formula & symmetry & case & theory & result \\
\hline
MnFe₂PdPt₂ & P4mm & with the lattice vectors of MnFe₂PdNi₂ & HSEsol & magnetic moment per atom 2.01 μB per atom \\
C10H4F2O2Te & Pnma & - & r2SCAN+D3(BJ) & atomic volume 12.2 A^3/atom \\